{"compound": "bare TiN (100) substrate", "system": "surface N atom (bonded to 5 Ti, and to Si of the adsorbate; 0.3 Å above the adsorbate-free surface's top heavy atom) beside the adsorbed product of the step SiMe3Cl → SiMe3* + Cl*, at a coverage of 0.86/nm²", "method": "RPBE ΔSCF on r²SCAN+rVV10 geometries", "remark": "its lab check passed, but had no case like this; the product may have lower forms", "core-level N 1s binding energy (from the Fermi level, calibrated to one measured line) [eV]": 397.53, "core-level N 1s binding-energy shift (relative to the substrate's own line) [eV]": 0.31}